Calculated properties

[PBEsol] γ′-tetranickel nitride: density of states within about 0.2 eV of the Fermi level = 1.641 states/eV per atom, spin polarisation near the Fermi level = -44.43 %, largest spin moment on one atom = 0.652 μB
[r²SCAN+rVV10] AgNi7 [P4/mmm]: density of states within about 0.2 eV of the Fermi level = 1.136 states/eV per atom, spin polarisation near the Fermi level = -72.67 %, largest spin moment on one atom = 0.796 μB
[PBEsol] Hf4CN3 [P4/mmm]: density of states within about 0.2 eV of the Fermi level = 0.266 states/eV per atom, shear modulus (Hill average) = 180.9 GPa, Young's modulus (Hill average) = 445.1 GPa, elastic constant C11 = 507.7 GPa, elastic constant C12 = 204.2 GPa, elastic constant C13 = 110.3 GPa
[HSE12s+SOC] WNbC₂ [No. 160]: density of states within about 0.2 eV of the Fermi level = 0.308 states/eV per atom, mean Fermi velocity = 5.725 10⁵ m/s
[AM05] AuPd₄In [No. 156], on the lattice of AuAg4In (remark: doubtful): density of states within about 0.2 eV of the Fermi level = 1.144 states/eV per atom
[optB88-vdW] yttrium disilicide [No. 191], +1.6% uniaxial strain along [0001]: density of states within about 0.2 eV of the Fermi level = 0.590 states/eV per atom, mean Fermi velocity = 6.943 10⁵ m/s, uniaxial stress, positive in tension = 1.704 GPa
[PBEsol] Rh₃Si [No. 123]: density of states within about 0.2 eV of the Fermi level = 1.333 states/eV per atom, mean Fermi velocity = 2.679 10⁵ m/s, spin polarisation near the Fermi level = -15.25 %, shear modulus (Hill average) = 107.5 GPa, Young's modulus (Hill average) = 282.5 GPa, elastic constant C11 = 400.8 GPa
[LDA] PtPd₃ [No. 65]: density of states within about 0.2 eV of the Fermi level = 1.937 states/eV per atom, mean Fermi velocity = 2.824 10⁵ m/s
[rMS-RPBEl] Ni₂Te [No. 63], +1.5% biaxial strain in the (010) plane, other dimensions held: density of states within about 0.2 eV of the Fermi level = 1.100 states/eV per atom
[LDA+SOC] NbPt₃ [No. 221]: density of states within about 0.2 eV of the Fermi level = 1.377 states/eV per atom
[PBEsol] ZnPt₂In [No. 63]: density of states within about 0.2 eV of the Fermi level = 0.252 states/eV per atom
[WC] ZrVMo [No. 156]: density of states within about 0.2 eV of the Fermi level = 1.207 states/eV per atom, mean Fermi velocity = 3.154 10⁵ m/s
[r²SCAN+D3(BJ)-ATM] BaCdPt₂In [No. 22]: density of states within about 0.2 eV of the Fermi level = 0.446 states/eV per atom
[HSE06] Sc₃CoAl₃Ge₂ [No. 189], +1.5% biaxial strain in the (10-10) plane, other dimensions held: density of states within about 0.2 eV of the Fermi level = 0.213 states/eV per atom, energy relative to the unstrained cell = 6.264 meV/atom, mean in-plane stress, positive in tension = 3.834 GPa
[r²SCAN+D3(BJ)] Ta₂Ti₃VC₃ [No. 156]: density of states within about 0.2 eV of the Fermi level = 0.713 states/eV per atom
[r²SCAN] Ti₃O [No. 63]: density of states within about 0.2 eV of the Fermi level = 1.161 states/eV per atom
[BEEF-vdW] TaV2S5Se [P3m1] (remark: doubtful: it relaxed to a cell whose proportions differ from the given one's by over 8%): density of states within about 0.2 eV of the Fermi level = 0.457 states/eV per atom, spin polarisation near the Fermi level = -26.67 %, largest spin moment on one atom = 0.963 μB
[PBEsol] SrCu₂ [No. 191], on the lattice of SrZn2: density of states within about 0.2 eV of the Fermi level = 0.386 states/eV per atom, mean Fermi velocity = 7.036 10⁵ m/s, Drude plasma energy (mean over directions) = 5.004 eV, Drude plasma energy (in the basal plane) = 5.396 eV, Drude plasma energy (along c) = 4.109 eV, resistivity times mean free path, ρλ (mean over directions) = 15.45 10⁻¹⁶ Ω m²
[HSE06] Ta₃In [No. 123]: density of states within about 0.2 eV of the Fermi level = 0.399 states/eV per atom, mean Fermi velocity = 4.805 10⁵ m/s
[WC] cubic perovskite BaMoO₃ [No. 221], -0.5% uniaxial strain along [001]: density of states within about 0.2 eV of the Fermi level = 0.367 states/eV per atom, energy relative to the unstrained cell = 0.221 meV/atom, uniaxial stress, positive in tension = -1.273 GPa
[r²SCAN] B19 MoIr, +1% biaxial strain in the (001) plane: density of states within about 0.2 eV of the Fermi level = 0.659 states/eV per atom, mean Fermi velocity = 5.891 10⁵ m/s, energy relative to the unstrained cell = 6.393 meV/atom, mean in-plane stress, positive in tension = 6.638 GPa
[MS1] PdCu₄Sn [No. 216]: density of states within about 0.2 eV of the Fermi level = 0.482 states/eV per atom
[HSE06] NbAsP [No. 129], on the lattice of HfAsP: density of states within about 0.2 eV of the Fermi level = 0.337 states/eV per atom
[PBEsol] VRu₂ [No. 71], +1.6% biaxial strain in the (100) plane: density of states within about 0.2 eV of the Fermi level = 1.384 states/eV per atom, mean Fermi velocity = 3.250 10⁵ m/s, energy relative to the unstrained cell = 10.53 meV/atom, mean in-plane stress, positive in tension = 7.844 GPa